Calculated properties

According to DFT-LDA, Sc₄Te₃SeCl₄ (space group Fmm2) (remark: doubtful: it includes the strain energy of another functional's geometry) has a ΔE_mix vs. Pmmn ScSeCl and Pmmn ScTeCl of 9.567 meV atom⁻¹.